First-principles data

Q: What does r²SCAN give for La2Cu4AuSn3 in P-4m2?
A: The ρλ product along the least favorable axis is 29.2 ×10⁻¹⁶ Ω m².

Q: What does r2SCAN+rVV10 give for ordered Sn0.5Ge0.5Sb in R-3m, #166?
A: The ρλ product along the least favorable axis is 8.43 ×10⁻¹⁶ Ω m².

Task: estimate the r²SCAN result for AgGa2Y2 in C2/m, #12.
Answer: ρλ product along the least favorable axis 46.9 ×10⁻¹⁶ Ω m²

Q: What does r²SCAN give for CuGa5Mo2 in P-4m2, #115?
A: The ρλ product along the least favorable axis is 229 ×10⁻¹⁶ Ω m².